Simulation summary

r2SCAN run on CsAlTe2 [I-42d] finished: conduction-band effective mass = 0.71 m0
r2SCAN run on HgSi2O4 [R-3m] finished: conduction-band effective mass = 0.59 m0
r2SCAN+rVV10 run on yttrium oxyiodide [P4/nmm] finished: conduction-band effective mass = 1.76 m0
r2SCAN+rVV10 run on chromium(II) selenide [Cccm] finished: conduction-band effective mass = 1.39 m0
r2SCAN+rVV10 run on ordered InSe0.5S0.5 [R3m] finished: conduction-band effective mass = 0.15 m0
r2SCAN run on Ba2ThPoO6 [P21/c] finished: conduction-band effective mass = 0.74 m0
r2SCAN+rVV10 run on SiSe2 [Pna21] finished: conduction-band effective mass = 0.78 m0
r2SCAN run on CaY2H4O2 [Imm2] finished: conduction-band effective mass = 1.69 m0
r2SCAN+rVV10 run on calcium nitride bromide [R-3m] finished: conduction-band effective mass = 0.58 m0
r2SCAN+rVV10 run on AuI [I41/amd] finished: conduction-band effective mass = 0.23 m0
r2SCAN run on defect chalcopyrite HgAl2S4 finished: conduction-band effective mass = 0.29 m0
r2SCAN+D4 run on silver iodide-IV finished: conduction-band effective mass = 0.26 m0; vs measured: AgI (phase not stated): electron mass = 0.53 m_e (weighted average over directions)
r2SCAN+rVV10 run on Ge11Si3 [R3] finished: conduction-band effective mass = 0.24 m0
r2SCAN+rVV10 run on Cs2AuScI6 [P4/mmm] finished: conduction-band effective mass = 0.27 m0
r2SCAN run on Sr2LuIn3O8 [Pmn21] finished: conduction-band effective mass = 0.33 m0
r2SCAN+U+rVV10 run on RbCrO2 [R-3m] finished: conduction-band effective mass = 0.65 m0